Simulation summary

AgHg2AlTe4 in I-42m, temperature: 300, bands: hse06, carriers: holes, doping: 19 / perturbation theory (r2SCAN) / ε$_{∞}$ used in AMSET 10.5
PbAl2Te4 in Pccn, temperature: 600, bands: hse06, carriers: holes, doping: 19 / perturbation theory (r2SCAN) / ε$_{∞}$ used in AMSET 8.5
Ba$_{2}$AuP in No. 225, temperature: 600, bands: hse06, carriers: holes, doping: 19 / perturbation theory (r2SCAN) / ε$_{∞}$ used in AMSET 14.9
Na$_{2}$AuBi in No. 63, temperature: 600, bands: hse06, carriers: electrons, doping: 19 / perturbation theory (r2SCAN) / ε$_{∞}$ used in AMSET 18.2